Simulation summary

Formula	Symmetry	Theory	Bulk modulus [GPa]
Cs2NaCrF6	R-3m	r²SCAN+rVV10	44
TaNi2Se3	P21/m	r²SCAN+rVV10	43
Pt2CuSn	I4/mmm	r²SCAN	196
La3Pd6Al2	Im-3m	r²SCAN	91
Zr7NbN8	Fm-3m	r²SCAN	269
BiIn2S4	P4/nnc	r²SCAN	19
Cr2Co21B6	Fm-3m	r²SCAN	212
Tm2GaGe	P21/m	r²SCAN	86
CaZrSb	I4/mmm	r²SCAN	57
Tl4Nb4O13	Pmma	r²SCAN	143
In3GaSb4	I-42m	r²SCAN+rVV10	48
Ba2NbO4	I4/mmm	r²SCAN+rVV10	129
Li3Cr2(PO4)2F2	P-1	r²SCAN+U	84
TbPd5Ge	P4/mmm	PBEsol	157
TiSCl	Pmmn	r²SCAN+rVV10	32
double perovskite Sr2ErTaO6	-	r²SCAN	155
Tb5Ag2Bi	I4/mcm	r²SCAN	60
Pd9ZnSb2	P4/mmm	PBEsol	179
Ti15NbN16	Im-3m	r²SCAN	299
Rb2GeTeO6	R3	r²SCAN+rVV10	77
NaAg7Cr8Zr8S32	Fmm2	r²SCAN	77
Ge3Te4	R-3m	r²SCAN+D4	36
ordered ZnTe0.75Se0.25	Pmm2	r²SCAN+rVV10	55
LiMg4Sc(PO4)4	P-1	r²SCAN	65